First-principles data

| Formula | Space group | Case | Method | Result |
|---|---|---|---|---|
| (110)-oriented CuPt5 surface | #123 | t_film = 3.9 Å | vdW-DF3-opt2 | work function 5.90 eV |
| TaMo3Se4Te4 | Cm | - | DFT (r2SCAN) | density of states within about 0.4 eV of the Fermi level 0.325 states/eV per atom |
| Au2Ge2Rh2SSe7 | #8 | - | MACE-MPA-0 (machine-learned potential) | bulk modulus 75 GPa |
| Hf2Al5Ga | C222 | - | DFT (PBEsol) | volume 16.8 Å³/atom |